First-principles data

Crystal & System & Functional & Remark & Result \\
\hline
pyridine adsorbed on α-cristobalite SiO2(101) with 4.9 Si-CH3 per nm² & coverage 0.61 per nm², intact & r2SCAN+rVV10 & - & shortest nonbonded distance from adsorbate N to surface H 2.47 Å \\
N2O adsorbed on AlN(0001), with NH2 on three in four of the top Al atoms and NH3 on the rest & coverage 1.00 per nm², intact & r2SCAN+rVV10 & the slab has an unscreened polarization field & shortest nonbonded distance from adsorbate N to surface H 2.58 Å; largest change in N-N bond length on adsorption 0.000 Å; largest change in N-O bond length on adsorption 0.000 Å \\
NEt3 adsorbed on Si(100)-(2×1), with one H on each dimer atom & coverage 0.85 × 10¹⁴ cm⁻², molecular state & r2SCAN+rVV10 & - & shortest nonbonded distance from adsorbate N to surface H 2.56 Å \\